First-principles data

clean TiN(100) surface, reaction RuO4 → RuO3* + O* at a full inhibitor layer of diethyl sulfide (bound by Et2S → C2H5S* + C2H5*; 2.2 per nm²), 1.78 nm² cell by r2SCAN+rVV10 (remark: not checked against measurements; other bonds change too) => reaction energy from the separated reactants to the adsorbed products -6.15 eV
bare amorphous HfO2, MoO2Cl2 adsorbed on a full inhibitor layer of aniline (bound by aniline → C6H6N* + H*; 1.7 per nm²), 1.19 nm² cell by optB88-vdW//r2SCAN+rVV10 (remark: not checked against measurements; one patch of a glass that a learned potential made) => E_ads of the molecule (negative = bound) -1.52 eV
clean (110) facet of W, reaction [C6H6N]* + HfI4 → I* + [C6H6N]HfI3* at a full inhibitor layer of aniline (bound by aniline → C6H6N* + ½ H2; 2.7 per nm²), 1.48 nm² cell by optB88-vdW//r2SCAN+rVV10 (remark: not checked against measurements) => reaction energy from the separated reactants to the adsorbed products -1.36 eV
clean (0001) facet of Ru, reaction [C5HF6O2]* + Ru(tmm)(CO)3 → [C5HF6O2]Ru(tmm)(CO)2* + CO (Ru(tmm)(CO)3 = tricarbonyl(trimethylenemethane)ruthenium) at a full inhibitor layer of hexafluoroacetylacetone (enol) (bound by Hhfac → C5HO2F6* + ½ H2; 2.5 per nm²), 1.57 nm² cell by optB88-vdW//r2SCAN+rVV10 (remark: not checked against measurements; from a constrained structure, not a true saddle) => ΔE‡ relative to the separated reactants 2.10 eV, activation barrier from the adsorbed state 2.68 eV
a-SiO2 with an OH site density of 4.1 sites/nm², dicarbonyl(methylcyclopentadienyl)(nitrosyl)molybdenum adsorbed on a full inhibitor layer of (dimethylamino)trimethylsilane (bound by SiMe3(NMe2) + H* → SiC3H9* + C2H7N; 2.8 per nm²), less one molecule per cell,, 1.45 nm² cell, gas at 10 Pa by transition-state theory on ωB97M-V//r2SCAN+rVV10 (remark: not checked against measurements; one patch of a glass that a learned potential made; the slab has a lower form; with estimated vibrations) => log10 of the equilibrium fractional coverage by the intact molecule at 250 °C, ignoring reactions -7.3
bare Cu(100), reaction Hf(NMe2)4 → C8H23HfN4* + H* (by C-H scission; Hf(NMe2)4 = tetrakis(dimethylamido)hafnium) at a full inhibitor layer of butanethiol (bound by BuSH → C4H9S* + ½ H2; 5.9 per nm²), less one molecule per cell,, 1.01 nm² cell by r2SCAN+rVV10 (remark: the reference layer relaxed to a lower form) => C–H distance between the reacting atoms in the transition state 2.27 Å, H–Cu distance between the reacting atoms in the transition state 1.61 Å, C–Cu distance between the reacting atoms in the transition state 3.73 Å